According to rev-vdW-DF2, MnBr2 (manganese(II) bromide) (C2/m) (at p = 3 GPa) has a longest Mn–X distance (X = first-shell neighbor) of 2.643 Å and a relative change in volume ΔV/V0 of -9.574 %.
According to PBE, MnFeNi2 (C2/m) (-1% [100] uniaxial strain) (remark: not the ground state) has a longest Mn–X distance (X = first-shell neighbor) of 2.519 Å and a mean ε_trans of 0.184 %.
According to PBE, β-manganese monoboride has a longest Mn–X distance (X = first-shell neighbor) of 2.227 Å.
According to PBE, Mn2FeCo3Ni6 (Pmm2) has a longest Mn–X distance (X = first-shell neighbor) of 2.545 Å.
At the PBEsol level, V3Mn3Sn2 (Amm2) ((001) plane strained biaxially by +0.8%) shows a longest Mn–X distance (X = first-shell neighbor) of 2.823 Å and a lattice strain Δd/d0 of the (001) planes of -0.764 %.
At the PBE level, CaMnTe2 (C2/m) (-2.25% [010] uniaxial strain) shows a longest Mn–X distance (X = first-shell neighbor) of 2.986 Å and a mean ε_trans of 0.626 %.
At the PBE level, MnFe2Co8Ni (Cmm2) shows a longest Mn–X distance (X = first-shell neighbor) of 2.574 Å.
At the PBEsol level, LiMnRhO4 (Imma) (-1% [100] uniaxial strain) shows a longest Mn–X distance (X = first-shell neighbor) of 1.916 Å and a mean ε_trans of 0.267 %.
According to PBEsol, Mn3Co2Ni7 (P2/m) (-1.6% biaxial strain in the (001) plane) has a longest Mn–X distance (X = first-shell neighbor) of 2.525 Å and a lattice strain Δd/d0 of the (001) planes of 1.140 %.
At the PBE level, Ta2VMn (P2/m) ((001) plane strained biaxially by +1%) shows a longest Mn–X distance (X = first-shell neighbor) of 3.172 Å and a lattice strain Δd/d0 of the (001) planes of -1.006 %.
According to PBE, MnCoPd2 (Pmmm) has a longest Mn–X distance (X = first-shell neighbor) of 2.768 Å.
According to PBEsol, Mn2Fe3 (Fmmm) (+1.2% uniaxial strain along [010]) has a longest Mn–X distance (X = first-shell neighbor) of 2.421 Å and a mean ε_trans of -0.342 %.